First-principles data

Crystal; System; Method; Remark; O-Hf separation at the saddle point (bond formed in the reaction) [Å]; H-F separation at the saddle point (bond formed in the reaction) [Å]; H-O separation at the saddle point (bond broken in the reaction) [Å]; F-Hf separation at the saddle point (bond broken in the reaction) [Å]; ω_imag at the TS, lower bound on its absolute value [cm⁻¹]
HfF4(100) with one added HfF4 unit; ligand transfer F* + Hhfac → hfac* + HF, which hands hfac to the added Hf atom (originally bonded to 6 F), 1.52 nm² cell; r²SCAN+rVV10; -; 1.99; 0.96; 2.09; 2.24; 215
fluorinated monoclinic HfO2(-111), with 18.3 F per nm²; ligand transfer F* + HCOOH → HCOO* + HF, which hands HCOO to a top Hf atom (originally bonded to 5 F and 3 O), 1.31 nm² cell; r²SCAN+rVV10; "the saddle may be that of another motion; the starting site has a lower form; the surface is metastable, as it has a lower form"; 2.21; 0.95; 2.33; 2.22; 411